First-principles data

Task: estimate the rev-vdW-DF2//r²SCAN+rVV10 result for the etch step *Ni + *OH + HCl(g) → *Ni-Cl + H2O(g) (HCl turning OH into H2O; once the site has reacted with 1 HCl) on bare (100) facet of NiO (1.38 nm² cell) (remark: not checked against measurements; no Hubbard U; other bonds change too).
Answer: ΔE (separated reactants → separated products, best site) -0.51 eV

Q: What does ωB97M-V without VV10//ωB97X-D3(BJ) give for gaseous CF2I (name: difluoroiodomethyl radical) (remark: not checked against measurements)?
A: The orientationally averaged static electronic polarizability is 7.56 Å3.

Q: What does harmonic transition-state theory on optB88-vdW//rev-vdW-DF2 give for C2H5* + O* → CH3CH* + OH* on Ir(111) (remark: the same calculation in rev-vdW-DF2 missed its lab check on barriers)?
A: The common logarithm of the rate constant of the forward reaction in s⁻¹ per site, at 200 °C and unit coverages is 1.1, the common logarithm of the rate constant of the forward reaction in s⁻¹ per site, at 300 °C and unit coverages is 3.2, the common logarithm of the rate constant of the forward reaction in s⁻¹ per site, at 400 °C and unit coverages is 4.6 and the log10 of the reverse reaction rate per site in s⁻¹ at unit coverages and 300 °C is 4.7.

Q: What does HSE06 give for wurtzite AlN doped with 8.33% In on the cation sites, with the dopants aligned in continuous columns along the c axis (stress-free, Al44In4N48 cell) (remark: the same calculation in r2SCAN+rVV10 missed its lab check)?
A: The thickness coupling coefficient kt² is 6.3 %.

Q: What does scalar-relativistic CCSD(T) give for a neutral Al atom interacting with a neutral Cu atom in vacuum (lowest electronic state found, spin-unrestricted) (remark: unlike r2SCAN's)?
A: The 2M_S at R = 1.4 Å is 0.00.

Task: estimate the CCSD(T)//ωB97X-D3(BJ) result for electron-impact ion-pair formation from gas-phase SiF2I giving SiF2⁺ and I⁻ (remark: not checked against measurements).
Answer: thermodynamic threshold (T = 0 K) 8.89 eV

Task: estimate the transition-state theory on rev-vdW-DF2//r²SCAN+rVV10 result for the reaction Ru(tmm)(CO)3 → Ru(tmm)(CO)2* + CO* (Ru(tmm)(CO)3 = tricarbonyl(trimethylenemethane)ruthenium) at a full inhibitor layer of benzenethiol (bound by PhSH → C6H5S* + ½ H2; 2.8 per nm²), less one molecule per cell, on bare TiN(100) (1.78 nm² cell, gas at 10 Pa) (remark: not checked against measurements; a spectator ligand has slipped on or left its metal; an unconfirmed saddle; with estimated vibrations).
Answer: log10 of the reverse rate constant in s⁻¹ at 250 °C -0.5

Q: What does HSE06-D3(BJ)//r²SCAN+rVV10 give for the reaction Si-H* + MoO2Cl2 → Si-(MoO2Cl2·H)* on OH- and H-passivated Si(100)-(2×1) with one of each on every dimer and the OH groups lined up on a single side of the row (1.18 nm² cell) (remark: not checked against measurements)?
A: The reaction energy with the products still adsorbed, referenced to the separated reactants is -0.99 eV.

Q: What does HSE06+rVV10 on r²SCAN+rVV10 geometries give for free-standing pristine h-BN monolayer with one V adatom (remark: not checked against measurements; assumes that the spin changes freely)?
A: The energy barrier for passing through the monolayer from the landing site is 5.50 eV.

Q: What does ωB97M-V//r²SCAN+rVV10 give for the reaction Zn* + 2 Cl* + 2 N2H4(g) → Zn vacancy + ZnCl2(N2H4)2(g) at a top Zn atom (originally bonded to 4 Cl) on ZnCl2(100) (δ polymorph) (1.82 nm² cell) (remark: not checked against measurements)?
A: The overall reaction energy per removed atom is 0.50 eV.

Q: What does transition-state theory on r²SCAN+rVV10 give for the reaction Ru(EtCp)(dmpd) → C14H19Ru* + H* (by C-H scission; Ru(EtCp)(dmpd) = (2,4-dimethylpentadienyl)(ethylcyclopentadienyl)ruthenium) at a full inhibitor layer of butylphosphonic acid (bound by BuPO3H2 → PC4H10O3* + ½ H2; 5.7 per nm²), less one molecule per cell, on bare Ru(0001) (1.57 nm² cell, gas at 10 Pa) (remark: not checked against measurements; a higher saddle may lie on the way; an unconfirmed saddle; the reference layer relaxed to a lower form; with estimated vibrations)?
A: The activation energy of the reaction from the adsorbed state, from the local Arrhenius slope at 250 °C is 2.98 eV, the log10 of the pre-exponential factor for the reaction from the adsorbed state in s⁻¹ at 250 °C is 14.0, the log10 of the rate constant from the adsorbed state in s⁻¹ at 250 °C is -14.7 and the log10 of the fraction of impinging molecules that react at 250 °C is -29.1.

Q: What does PBEsol (partly with r²SCAN force constants) + T-matrix and Boltzmann transport give for a Ge-on-Si substitution in beta-Si3N4 (neutral, 1e20 defects/cm³, averaged over directions) (remark: the same calculation in r2SCAN missed its lab check; this method makes the pure crystal's conductivity far too high)?
A: The 300 K lattice thermal conductivity with phonon MFPs boundary-limited to 20 nm is 17.9 W m-1 K-1, the 300 K lattice thermal conductivity with phonon MFPs boundary-limited to 100 nm is 34.9 W m-1 K-1 and the 300 K lattice thermal conductivity with phonon MFPs boundary-limited to 1000 nm is 60.8 W m-1 K-1.

Task: estimate the PBE0-D3(BJ) result for gaseous AlMe2Ph.
Answer: shortest Al-C bond in the coordination sphere of the central atom 1.953 angstrom, longest Al-C bond length, centre to ligand 1.956 angstrom, intrinsic atomic orbital charge on the central Al 1.13 e and QTAIM charge on the central Al 2.30 e

Q: What does HSE06 give for Cl on Sb's site in zinc-blende GaSb (F-43m) (remark: a charge may not be stable; a further charge may be stable)?
A: The lowest thermodynamically stable charge state is -2 e.

Task: estimate the RPBE result for vacant O site near the boundary between non-crystalline Al2O3 and non-crystalline In3GaZn2O8 (5.1 Å into the amorphous Al2O3 from interface 2, total charge 0, reaction: the O vacancy + H2 → 2 H on its cations) (remark: one path at one site in one model; not checked against measurements).
Answer: energy change from the isolated neutral site and gaseous H2 to the initial state 1.20 eV, ΔETS vs. neutral site + H2(g) 2.17 eV and relative energy of the final state (zero: separated neutral site and H2 gas molecule) 0.85 eV

Q: What does r²SCAN+rVV10 give for the reaction [C5H7O2]* + Zr(NMe2)4 → NMe2* + [C5H7O2]Zr(NMe2)3* (Zr(NMe2)4 = tetrakis(dimethylamido)zirconium) at a full inhibitor layer of acetylacetone (enol) (bound by Hacac → C5H7O2* + ½ H2; 2.7 per nm²) on bare W(110) surface (1.48 nm² cell) (remark: not checked against measurements; a higher saddle may lie on the way)?
A: The transition-state level, with the zero of energy at the separated reactants is 2.20 eV and the ETS − EIS, with the adsorbed state as initial state (IS) is 2.98 eV.

Q: What does optB86b-vdW on r²SCAN geometries give for Cu diffusion by exchange with a vacancy in Nb4N3 (I4/mmm) (on Nb's site, paired with a vacancy of Nb, rich limits set by the pure elements or spontaneous vacancies, ignoring other compounds) (remark: the same calculation in r2SCAN missed its lab check; diffusion in real samples may be far faster)?
A: The Ea for diffusion, equilibrium cv, Nb-rich is 5.23 eV and the Ea for diffusion, equilibrium cv, N-rich is 3.22 eV.

Q: What does ωB97M-V//ωB97X-D3(BJ) give for the gas-phase dissociation BMeI⁺ → BMe⁺ + I (remark: not checked against measurements)?
A: The dissociation energy at 0 K is 4.66 eV.

Task: estimate the LDA result for dual cation-doped m-HfO2 (P21/c) with Y on 12.5% and Si on 6.25% of cation sites and charge-compensating vacancies on 3.12% of O sites (stress-free, one quasi-random Hf26Y4Si2O62 cell) (remark: not checked against measurements).
Answer: calculated E_gap (counting any defect levels) 3.70 eV

Q: What does B2GP-PLYP-D3(BJ)//ωB97X-D3(BJ) give for the loss of CO from CoF(CO)3 to give CoF(CO)2 in the gas phase (remark: not checked against measurements; a ground state's spin is unsure; spin-contaminated)?
A: The energy required to break the bond at T = 0 K is 0.98 eV.

Q: What does ωB97M-V//ωB97X-D3(BJ) give for gaseous MoCpF2 (name: (cyclopentadienyl)difluoromolybdenum) (remark: a ground state's spin is unsure)?
A: The Mo 4d character of the vertically ionized orbital is 72 %, the F 2p character of the vertically ionized orbital is 18 %, the C 2p character of the vertically ionized orbital is 5 %, the hole-orbital weight outside the occupied free-atom shells (vertical ionization) is 4 % and the RMS radius of the orbital vacated by vertical ionization is 1.4 angstrom.

Task: estimate the ωB97M-V/SMD//B3LYP-D4 result for breaking of the Si–O bond in the SiO2 model compound Si(OSiH3)2F-OSiH3 by HF combined with ethanoic acid under aqueous conditions (3 further explicit waters, etchant at 1 mol/L, its parts already together, associative path) (remark: this method missed its lab check).
Answer: gas-phase electronic energy component of the Gibbs free energy of activation at 25 °C -21.2 kJ/mol, implicit solvation contribution to the free energy barrier at 25 °C -11.5 kJ/mol, ZPE correction to the activation free energy at 25 °C 11.6 kJ/mol, thermal enthalpy component of the free energy barrier at 25 °C -2.6 kJ/mol and −TΔ‡S (25 °C) 67.7 kJ/mol

Q: What does PBEsol give for centrosymmetric orthorhombic (Pbcn) HfO2 with Si dopants on 6.25% of the metal sites (clamped to the polar phase's (001) plane at +3% biaxial strain, in its own lowest orientation, one quasi-random Hf30Si2O64 cell) (remark: not checked against measurements)?
A: The excess energy over the monoclinic thin film is 69.1 meV per formula unit.

Q: What does r²SCAN+rVV10 give for Pt(MeCp)Me3 adsorbed on bare β-Ga2O3(010) (coverage 0.73 per nm², intact) (remark: partly dissociated, with a bond stretched by over 18%; the surface is metastable, as it has a lower form)?
A: The net Bader charge of the adsorbate is 0.27 e and the change in vacuum level on adsorption is -1.05 eV.